HSE06 run on (010) orthorhombic La₅CoAu₂ surface (Pbam), t_film = 6.2 Å (remark: doubtful: it includes the strain energy of another functional's geometry) finished: surface energy per unit area = 0.9 J/m^2
r2SCAN run on Sc4CP2 (Pbam), (010) surface, 15.5 Å film finished: work function φ = 2.8 eV
r2SCAN run on In4GaAs2Sb3 (Imm2), (100) surface, 6.7 Å film finished: surface energy per unit area = 0.5 J/m^2
HISS+SOC run on orthorhombic PbCdSTe (Pmm2), neutral vacant cadmium site, 32 atoms per supercell (remark: doubtful: a reported test of magnetic order or of stability may not show what is said of it) finished: computed largest gap near EF = 0.956 eV, computed E_gap (HOMO-LUMO) = 0.956 eV
r2SCAN run on triclinic ordered Cs₀.₅K₀.₅CN₅O₂ (P1) finished: average volume per atom = 15 Å³ per atom
r2SCAN run on (110) cubic Cs₂MnCl₆ surface (Fm3̄m), t_film = 10.7 Å finished: largest atomic spin magnetic moment = 3.011 μB
MACE-MPA-0 (machine-learned potential) run on rhombohedral Ba₂BiTaO₆, lanthanum dopant on a tantalum site, 1 in every 4 substituted finished: substitutional energy = 2.7 eV
HSE06 run on In3Al3P5As (P1), Pb substituting for In (site 2 of 3), 1 in 6 finished: computed largest gap near EF = 0.683 eV, computed E_gap (HOMO-LUMO) = 0.000 eV
vdW-DF-C09 run on monoclinic ordered Ag₂CuAl₃.₅In₀.₅ (Pm), dopants on nearby sites (remark: doubtful: it includes the strain energy of another functional's geometry) finished: energy change ΔE on forming the pair from isolated defects = -0.065 eV
SG4 run on Sr3In4Ga2 (C2/m), (010) surface, 9.7 Å film finished: work function φ = 3.4 eV
mBEEF run on orthorhombic Sr₄Fe₄O₁₁ (Cmmm), selenium dopant on an oxygen site (site 2 of 3), 1 in every 22 substituted (remark: not the ground state; doubtful: it includes the strain energy of another functional's geometry) finished: substitutional energy = 4.9 eV
r2SCAN run on (110) monoclinic Sc₄GeTe₄ surface (C2/m), t_film = 15.1 Å finished: nearest-neighbor distance averaged over all atoms = 2.753 Å, slab thickness between the outermost nuclei = 15.29 Å, closest atom–atom distance = 2.523 Å
r2SCAN run on (112̄0) hexagonal TiPdGe surface (P6̄m2), t_film = 6.4 Å finished: density of electronic states g(E) within roughly 0.2 eV on either side of the Fermi level = 0.706 states/eV per atom
SevenNet-l3i5 (machine-learned potential) run on hexagonal SiO₂ (P6₃22), bromine dopant on an oxygen site (site 1 of 2), 1 in every 24 substituted finished: substitutional energy = 4.8 eV
HSE06 run on rhombohedral InSbSnS (R3m), gallium dopant on an indium site, 1 in every 8 substituted (remark: doubtful: it includes the strain energy of another functional's geometry) finished: substitutional energy = 0.1 eV
r2SCAN run on monoclinic Mo₃IrPt₂ (P2/m) finished: closest atom–atom distance = 2.688 Å
EV93 run on orthorhombic Ti₈Cd₂CuAg (Pmm2) finished: density of electronic states g(E) within roughly 0.4 eV on either side of the Fermi level = 0.947 states/eV per atom
DD-r2SCANH run on monoclinic MgTiTa₂O₈ (C2) finished: computed largest gap near EF = 5.113 eV, computed E_gap (HOMO-LUMO) = 5.113 eV
HSE06 run on hexagonal ScAgGa (P6̄m2), neutral silver antisite on the gallium site, 36 atoms per supercell finished: density of electronic states g(E) within roughly 0.4 eV on either side of the Fermi level = 0.439 states/eV per atom
LDA run on L12 TiAl₃ (Pm3̄m), nickel dopant on an aluminum site, 1 in every 24 substituted finished: density of electronic states g(E) within roughly 0.4 eV on either side of the Fermi level = 0.506 states/eV per atom
r2SCAN+SOC run on ordered In₂SSe₁.₅Te₀.₅, freestanding sheet (remark: doubtful) finished: CBM depth below vacuum = 5.4 eV
r2SCAN+rVV10 run on (101̄0) hexagonal MgScCu₂ surface (P6₃/mmc), t_film = 3.8 Å finished: work function φ = 3.4 eV
HSE06 run on rhombohedral YLuSc₂O₆ (R3), neutral vacant yttrium site, 40 atoms per supercell finished: avg. 1NN radial relaxation around the defect (+ outward, − inward) = 0.236 Å, maximum atomic displacement in the host lattice = 0.255 Å
HSE06 run on triclinic ZrSiP₂ (P1), arsenic dopant on a phosphorus site (next to 1 Si), 1 in every 14 substituted finished: substitutional energy = 0.4 eV
PET-OMat-S (machine-learned potential) run on orthorhombic HfWSi (Pnma), zinc dopant on a silicon site, 1 in every 8 substituted finished: substitutional energy = 1.7 eV
HSE06 run on (101̄1) trigonal Na₂ThAs₂ surface (P3̄m1), t_film = 13.7 Å finished: CBM depth below vacuum = 4.1 eV
r2SCAN+SOC run on fluorite-type PtSn₂ (Fm3̄m), cadmium dopant on a platinum site, 1 in every 8 substituted (remark: doubtful) finished: substitutional energy = 2.4 eV
r2SCAN run on orthorhombic Hf₂Ga₂Al (Fdd2), neutral gallium antisite on the aluminum site, 30 atoms per supercell finished: avg. 1NN radial relaxation around the defect (+ outward, − inward) = 0.000 Å, maximum atomic displacement in the host lattice = 0.029 Å
HSEsol run on (110) cubic MgPtCuIn surface (F4̄3m), t_film = 6.7 Å (remark: doubtful: it includes the strain energy of another functional's geometry) finished: surface energy per unit area = 1.2 J/m^2
PBEsol run on Yb2InGe2 (P4/mbm), Al substituting for In, 1 in 6 (remark: doubtful: two programs disagree under PBEsol) finished: density of electronic states g(E) within roughly 0.4 eV on either side of the Fermi level = 4.590 states/eV per atom
PBEsol run on tetragonal zircon BiVO4 (I41/amd), Hf substituting for V, 12.5% Hf finished: computed largest gap near EF = 2.419 eV, computed E_gap (HOMO-LUMO) = 0.000 eV
r2SCAN+SOC run on (101̄0) rhombohedral BaLa₃ surface (R3̄m), t_film = 10.8 Å (remark: doubtful: it includes the strain energy of another functional's geometry) finished: surface energy per unit area = 0.6 J/m^2